First-principles data

| Formula | Space group | Functional | Calculated energy gap [eV] |
|---|---|---|---|
| KMgInP2 | No. 12 | HSE | 1.8 |
| YRh2In5 | Immm | r²SCAN | 0.0 |
| Fr2KMoCl6 | Fm-3m | r2SCAN+U+rVV10 | 3.8 |
| Zr4Zn2C | No. 227 | r²SCAN | 0.0 |